Hf₃WC₄ in Cmmm, single hydrogen impurity atom by r²SCAN => solution energy of H on the C site -0.19 eV, solution energy of H on the C site at saturation 0.04 eV, volume change per H atom substituting for C 1.2 Å3